Calculated properties

We ran DFT (PBEsol) on the (11-20) InGaNSb surface (space group R3m) (7.8 Å thick film) and found that its electron affinity is 4.38 eV.